Simulation summary

compound, case, functional, remark, result
the gas-phase ligand exchange TaF5 + BBr3 → TaBrF4 + BBr2F, -, ωB97M-V//ωB97X-D3(BJ), -, κ_Eck at 100 °C for the highest-lying TS 1; κ_Eck at 200 °C for the highest-lying TS 1; κ_Eck at 300 °C for the highest-lying TS 1; κ_Eck at 400 °C for the highest-lying TS 1
vapor-phase silylation Pt(acac)2 + SiHCl3 → Pt(SiCl3)(acac) + Hacac, "Hacac: acetylacetone (enol), acac: acetylacetonate", ωB97M-V//ωB97X-D3(BJ), -, κ_Eck at 100 °C for the highest-lying TS 1; κ_Eck at 200 °C for the highest-lying TS 1; κ_Eck at 300 °C for the highest-lying TS 1; κ_Eck at 400 °C for the highest-lying TS 1
protolytic elimination of CH3CHCH2 from Co(CH2CHCH2)(CO)3 + HI to form CoI(CO)3 in the gas phase, -, ωB97M-V//ωB97X-D3(BJ), -, Eckart tunneling correction factor for the highest transition state on the singlet pathway at 100 °C 2.1; Eckart tunneling correction factor for the highest transition state on the singlet pathway at 200 °C 1.6; Eckart tunneling correction factor for the highest transition state on the singlet pathway at 300 °C 1.3; Eckart tunneling correction factor for the highest transition state on the singlet pathway at 400 °C 1.2
protolytic elimination of HCl from MoO(OH)Cl3 + H2O to form MoO(OH)2Cl2 in the gas phase, -, ωB97M-V//ωB97X-D3(BJ), -, κ_Eck at 100 °C for the highest-lying TS 1.3; κ_Eck at 200 °C for the highest-lying TS 1.2; κ_Eck at 300 °C for the highest-lying TS 1.1; κ_Eck at 400 °C for the highest-lying TS 1.1
gas-phase ligand-exchange reaction MoO(CH3)3Cl + Al(CH3)3 → MoO(CH3)4 + Al(CH3)2Cl, -, ωB97M-V//ωB97X-D3(BJ), -, κ_Eck at 100 °C for the highest-lying TS 1; κ_Eck at 200 °C for the highest-lying TS 1; κ_Eck at 300 °C for the highest-lying TS 1; κ_Eck at 400 °C for the highest-lying TS 1
gas-phase ligand exchange Cu(dmap)2 + AlCl3 → Cu(dmap)Cl + Al(dmap)Cl2, dmap: 1-dimethylamino-2-propoxide, ωB97M-V//ωB97X-D3(BJ), -, κ_Eck at 100 °C for the highest-lying TS 1; κ_Eck at 200 °C for the highest-lying TS 1; κ_Eck at 300 °C for the highest-lying TS 1; κ_Eck at 400 °C for the highest-lying TS 1
the gas-phase ligand exchange SiBr4 + TiCl4 → SiBr3Cl + TiBrCl3, -, ωB97M-V//ωB97X-D3(BJ), -, κ_Eck at 100 °C for the highest-lying TS 1; κ_Eck at 200 °C for the highest-lying TS 1; κ_Eck at 300 °C for the highest-lying TS 1; κ_Eck at 400 °C for the highest-lying TS 1
gas-phase ligand-exchange reaction WF6 + Ga(CH3)3 → W(CH3)F5 + Ga(CH3)2F, -, ωB97M-V//ωB97X-D3(BJ) (ωB97X-V for some structures), -, κ_Eck at 100 °C for the highest-lying TS 1; κ_Eck at 200 °C for the highest-lying TS 1; κ_Eck at 300 °C for the highest-lying TS 1; κ_Eck at 400 °C for the highest-lying TS 1
the gas-phase reaction MoH2Cp2 + SiCl(OSiH3)3 → MoHCp2Cl + SiH(OSiH3)3, second reactant: a molecular model of a chloride; surface modeled: silica, ωB97M-V//ωB97X-D3(BJ), -, κ_Eck at 100 °C for the highest-lying TS 1; κ_Eck at 200 °C for the highest-lying TS 1; κ_Eck at 300 °C for the highest-lying TS 1; κ_Eck at 400 °C for the highest-lying TS 1
protolytic elimination of CH4 from Pt(CH3)I(CO)2 + HI to form PtI2(CO)2 in the gas phase, -, ωB97M-V//ωB97X-D3(BJ), -, κ_Eck at 100 °C for the highest-lying TS 2.2; κ_Eck at 200 °C for the highest-lying TS 1.6; κ_Eck at 300 °C for the highest-lying TS 1.4; κ_Eck at 400 °C for the highest-lying TS 1.2
the gas-phase ligand exchange IrCl3 + SiH3N(CH3)2 → Ir(N(CH3)2)Cl2 + SiH3Cl, -, ωB97M-V//ωB97X-D3(BJ), -, tunneling factor κ from the Eckart model at 100 °C for the triplet pathway's highest transition state 1; tunneling factor κ from the Eckart model at 200 °C for the triplet pathway's highest transition state 1; tunneling factor κ from the Eckart model at 300 °C for the triplet pathway's highest transition state 1; tunneling factor κ from the Eckart model at 400 °C for the triplet pathway's highest transition state 1
gas-phase protolysis Ti(N(CH3)2)4 + (CH3)3CNH2 → Ti((CH3)3CNH)(N(CH3)2)3 + HN(CH3)2, -, ωB97M-V//ωB97X-D3(BJ), -, κ_Eck at 100 °C for the highest-lying TS 2.9; κ_Eck at 200 °C for the highest-lying TS 1.9; κ_Eck at 300 °C for the highest-lying TS 1.6; κ_Eck at 400 °C for the highest-lying TS 1.4
gas-phase abstraction Sc(MeCp)3 + CH3 → Sc(cyclo[C(CH2)CHCHCHCH])(MeCp)2 + CH4, -, ωB97M-V//ωB97X-D3(BJ), -, κ_Eck at 100 °C for the highest-lying TS 8.6; κ_Eck at 200 °C for the highest-lying TS 3.5; κ_Eck at 300 °C for the highest-lying TS 2.3; κ_Eck at 400 °C for the highest-lying TS 1.8
the gas-phase protolysis SiHCl(NH2)2 + NH3 → SiH(NH2)3 + HCl, -, ωB97M-V//ωB97X-D3(BJ), -, κ_Eck at 100 °C for the highest-lying TS 1; κ_Eck at 200 °C for the highest-lying TS 1; κ_Eck at 300 °C for the highest-lying TS 1; κ_Eck at 400 °C for the highest-lying TS 1
gas-phase ligand-exchange reaction HfCl4 + BBr3 → HfBrCl3 + BBr2Cl, -, ωB97M-V//ωB97X-D3(BJ), -, κ_Eck at 100 °C for the highest-lying TS 1; κ_Eck at 200 °C for the highest-lying TS 1; κ_Eck at 300 °C for the highest-lying TS 1; κ_Eck at 400 °C for the highest-lying TS 1
gas-phase ligand-exchange reaction Ta(CH3O)2(CH3)3 + Al(CH3)3 → Ta(CH3O)(CH3)4 + Al(CH3O)(CH3)2, -, ωB97M-V//ωB97X-D3(BJ), -, κ_Eck at 100 °C for the highest-lying TS 1; κ_Eck at 200 °C for the highest-lying TS 1; κ_Eck at 300 °C for the highest-lying TS 1; κ_Eck at 400 °C for the highest-lying TS 1
the gas-phase reaction Ru(dmpd)2 + SiH(NH2)3 → RuH(dmpd) + Si(NH2)3(CH(C(CH2)(CH3))2), "second reactant: a molecular model of a hydride on nitride; surface modeled: silicon nitride; dmpd: 2,4-dimethylpentadienyl", ωB97M-V//ωB97X-D3(BJ), "another of the model's groups binds in the highest saddle, which may lie too low", κ_Eck at 100 °C for the highest-lying TS 1; κ_Eck at 200 °C for the highest-lying TS 1; κ_Eck at 300 °C for the highest-lying TS 1; κ_Eck at 400 °C for the highest-lying TS 1
gas-phase reaction Rh(C5H5)(C4H6) + CH3SH → Rh(CH2CHCHCH2)(CH3S) + C5H6, -, ωB97M-V//ωB97X-D3(BJ), -, κ_Eck at 100 °C for the highest-lying TS 1; κ_Eck at 200 °C for the highest-lying TS 1; κ_Eck at 300 °C for the highest-lying TS 1; κ_Eck at 400 °C for the highest-lying TS 1
gas-phase protolysis Ru(MeCp)2 + HCOOH → Ru(HCOO)(MeCp) + MeCpH, MeCpH: 1-methylcyclopentadiene, ωB97M-V//ωB97X-D3(BJ), -, κ_Eck at 100 °C for the highest-lying TS 1; κ_Eck at 200 °C for the highest-lying TS 1; κ_Eck at 300 °C for the highest-lying TS 1; κ_Eck at 400 °C for the highest-lying TS 1
the gas-phase reaction Ru(C2H5)Cp(CO)2 + Si(OH)3(Si(OH)3) → Ru(Si(OH)3)(C2H5)(CO)2 + Si(OH)3(cyclo[CHCHCHCHCH]), "second reactant: a molecular model of an oxygen vacancy, which is an Si-Si bond; surface modeled: silica", ωB97M-V//ωB97X-D3(BJ), -, κ_Eck at 100 °C for the highest-lying TS 1; κ_Eck at 200 °C for the highest-lying TS 1; κ_Eck at 300 °C for the highest-lying TS 1; κ_Eck at 400 °C for the highest-lying TS 1
protolytic elimination of CH4 from BH2CH3 + H2 to form BH3 in the gas phase, -, ωB97M-V//ωB97X-D3(BJ), -, κ_Eck at 100 °C for the highest-lying TS 2.5; κ_Eck at 200 °C for the highest-lying TS 1.7; κ_Eck at 300 °C for the highest-lying TS 1.4; κ_Eck at 400 °C for the highest-lying TS 1.3
gas-phase addition Mo((CH3)3CN)2(N(CH3)2)2 + N2H4 -> Mo((CH3)3CNH)((CH3)3CN)(N(CH3)2)2(NH2NH), -, ωB97M-V//ωB97X-D3(BJ), -, κ_Eck at 100 °C for the highest-lying TS 7.5; κ_Eck at 200 °C for the highest-lying TS 3.1; κ_Eck at 300 °C for the highest-lying TS 2.1; κ_Eck at 400 °C for the highest-lying TS 1.7
gas-phase oxidative addition of H2S to Rh(CH2CHCH2)(CO) to form RhH(CH2CHCH2)(SH)(CO), -, ωB97M-V//ωB97X-D3(BJ), -, κ_Eck at 100 °C for the highest-lying TS 1; κ_Eck at 200 °C for the highest-lying TS 1; κ_Eck at 300 °C for the highest-lying TS 1; κ_Eck at 400 °C for the highest-lying TS 1
the gas-phase protolysis VCl4 + CH3OH → V(CH3O)Cl3 + HCl, -, ωB97M-V//ωB97X-D3(BJ), -, κ_Eck at 100 °C for the highest-lying TS 1.7; κ_Eck at 200 °C for the highest-lying TS 1.4; κ_Eck at 300 °C for the highest-lying TS 1.3; κ_Eck at 400 °C for the highest-lying TS 1.2
the gas-phase protolysis TiCl3I + HI → TiCl2I2 + HCl, -, ωB97M-V//ωB97X-D3(BJ), -, κ_Eck at 100 °C for the highest-lying TS 1.3; κ_Eck at 200 °C for the highest-lying TS 1.2; κ_Eck at 300 °C for the highest-lying TS 1.1; κ_Eck at 400 °C for the highest-lying TS 1.1
the gas-phase protolysis VOCl3 + HI → VOCl2I + HCl, -, ωB97M-V//ωB97X-D3(BJ), -, κ_Eck at 100 °C for the highest-lying TS 1.3; κ_Eck at 200 °C for the highest-lying TS 1.2; κ_Eck at 300 °C for the highest-lying TS 1.1; κ_Eck at 400 °C for the highest-lying TS 1.1
protolytic elimination of CH4 from Ta(CH3)2Cl2F + HF to form Ta(CH3)Cl2F2 in the gas phase, -, ωB97M-V//ωB97X-D3(BJ), -, κ_Eck at 100 °C for the highest-lying TS 1.3; κ_Eck at 200 °C for the highest-lying TS 1.2; κ_Eck at 300 °C for the highest-lying TS 1.1; κ_Eck at 400 °C for the highest-lying TS 1.1
the gas-phase protolysis GeCl3I + HI → GeCl2I2 + HCl, -, ωB97M-V//ωB97X-D3(BJ), -, κ_Eck at 100 °C for the highest-lying TS 1.2; κ_Eck at 200 °C for the highest-lying TS 1.1; κ_Eck at 300 °C for the highest-lying TS 1.1; κ_Eck at 400 °C for the highest-lying TS 1.1
gas-phase reaction Si(CH3)2(N(CH3)2)(OCH3) + CH3OH → Si(CH3)(N(CH3)2)(OCH3)2 + CH4, -, ωB97M-V//ωB97X-D3(BJ), -, κ_Eck at 100 °C for the highest-lying TS 1.8; κ_Eck at 200 °C for the highest-lying TS 1.4; κ_Eck at 300 °C for the highest-lying TS 1.3; κ_Eck at 400 °C for the highest-lying TS 1.2
gas-phase ligand-exchange reaction RhCl3 + GeH4 → RhHCl2 + GeH3Cl, -, ωB97M-V//ωB97X-D3(BJ), -, tunneling factor κ from the Eckart model at 100 °C for the triplet pathway's highest transition state 1; tunneling factor κ from the Eckart model at 200 °C for the triplet pathway's highest transition state 1; tunneling factor κ from the Eckart model at 300 °C for the triplet pathway's highest transition state 1; tunneling factor κ from the Eckart model at 400 °C for the triplet pathway's highest transition state 1
gas-phase insertion TaH3Cp2 + GeH2 → TaH2(GeH3)Cp2, -, ωB97M-V//ωB97X-D3(BJ), -, κ_Eck at 100 °C for the highest-lying TS 1; κ_Eck at 200 °C for the highest-lying TS 1; κ_Eck at 300 °C for the highest-lying TS 1; κ_Eck at 400 °C for the highest-lying TS 1
the gas-phase ligand exchange Ir(hfac)(CO)2 + SiH3N(CH3)2 → Ir(N(CH3)2)(CO)2 + SiH3OC(CF3)(CHC(CF3)(O)), hfac: hexafluoroacetylacetonate, ωB97M-V//ωB97X-D3(BJ), -, κ_Eck at 100 °C for the highest-lying TS 1; κ_Eck at 200 °C for the highest-lying TS 1; κ_Eck at 300 °C for the highest-lying TS 1; κ_Eck at 400 °C for the highest-lying TS 1